Calculated properties

tetragonal Yb$_4$As$_2$O in I4/mmm, #139 was studied in r2SCAN, where its magnetization M equals 0.00 μB/atom.

Within r²SCAN+rVV10, InAlAs2 in Pmc21 is found to have a magnetization M of 0.00 μB/atom.

orthorhombic Ag$_3$U$_4$O$_{13}$ in Amm2, #38 was studied in r²SCAN+U, where its maximum magnetic moment on an individual atom equals 0.87 Bohr magnetons, its spontaneous magnetization equals 0.02 T, its abs(P(E$_F$)) equals 0.0 % and its energy gain of the FM state over the most stable alternative spin configuration equals 683 meV per magnetic atom.

monoclinic La$_2$CoVO$_6$ in P2$_1$/c, #14 was studied in PBE, where its maximum magnetic moment on an individual atom equals 2.25 Bohr magnetons, its spontaneous magnetization equals 0.19 T, its abs(P(E$_F$)) equals 100 % and its energy gain of the FM state over the most stable alternative spin configuration equals 19 meV per magnetic atom.

CsTlCdCl4 in P21/m was studied in r²SCAN+rVV10, where its magnetization M equals 0.00 μB/atom.

Within r2SCAN, As2Pd2Pr in I4/mmm, No. 139 is found to have an average volume per atom of 19.2 Å³/atom.

Within RPBE against the same mixture, Cs3MoO3 in R-3 (compare: mixture) is found to have a RPBE formation energy with respect to the mixture of competing phases of 169 meV per atom.

Within r2SCAN, RbNaCdTe2 in I-4m2 is found to have a magnetization M of 0.00 μB/atom.

Eu2CuBe3Ge4 in P-4m2 was studied in PBE, where its maximum magnetic moment on an individual atom equals 6.69 Bohr magnetons, its spontaneous magnetization equals 0.95 T, its abs(P(E$_F$)) equals 52 % and its energy gain of the FM state over the most stable alternative spin configuration equals 9 meV per magnetic atom.

monoclinic Cs$_5$AuSn$_4$ in Cc, #9 was studied in r2SCAN, where its ΔH$_f$ equals -0.36 eV/atom.

Within r2SCAN, Rb4PdZnSb2 in C2/m is found to have a theoretical density of 4.30 g/cm3, an E$_{compound}$ − E$_{competing}$ phases of 51 meV per atom and a cohesive energy of 2.21 eV/atom.

Within r²SCAN+rVV10, orthorhombic NaCu$_2$O$_2$ in Pnma, #62 is found to have a theoretical density of 5.22 g/cm3, an E$_{compound}$ − E$_{competing}$ phases of -42 meV per atom and a cohesive energy of 4.04 eV/atom.

monoclinic Li$_3$Ga$_2$H$_8$(BH$_4$) in C2, #5 was studied in r2SCAN, where its theoretical density equals 1.56 g/cm3, its E$_{compound}$ − E$_{competing}$ phases equals 19 meV per atom and its cohesive energy equals 2.69 eV/atom.

Within r²SCAN+U, triclinic V$_7$O$_{12}$ in P-1, #2 is found to have a magnetization M of 0.58 μB/atom.

AlB2-type TiB2 in P6/mmm was studied in r2SCAN, where its bulk modulus B$_0$ equals 261 GPa. In experiments on TiB2 (P6/mmm), the bulk modulus is 244 GPa.

Within r2SCAN, tetragonal Cs$_2$SrBr$_2$Cl$_2$ in I4/mmm, #139 is found to have a ΔH$_f$ of -2.38 eV/atom.

orthorhombic silver tetrathiophosphate in Pmn2$_1$, #31 was studied in r2SCAN, where its theoretical density equals 4.67 g/cm3, its E$_{compound}$ − E$_{competing}$ phases equals -21 meV per atom and its cohesive energy equals 3.24 eV/atom.

monoclinic MgFeMo$_2$O$_8$ in P2, #3 was studied in r²SCAN+U, where its maximum magnetic moment on an individual atom equals 3.46 Bohr magnetons, its spontaneous magnetization equals 0.00 T and its energy gain of the FM state over the most stable alternative spin configuration equals -2 meV per magnetic atom.

Ti5Pt3C in P63/mcm was studied in r2SCAN, where its ΔH$_f$ equals -0.93 eV/atom.

tetragonal LiSrBi in P4/nmm, #129 was studied in r2SCAN, where its average volume per atom equals 29.4 Å³/atom.

monoclinic ScSb$_2$S$_4$I in P2$_1$/m, #11 was studied in r²SCAN+rVV10, where its average volume per atom equals 26.3 Å³/atom.

Within r²SCAN+D3, RbSbAsF7 in P1 is found to have an average volume per atom of 17.7 Å³/atom.

Rb3LaBr6 in R-3c was studied in r2SCAN, where its magnetization M equals 0.00 μB/atom.

Within PBE, willemite-II Si3N4 in I-43d is found to have a ΔH$_f$ of -0.96 eV/atom. Experiment gives Si3N4 (β, P63) a formation enthalpy of -827.8 kJ/mol.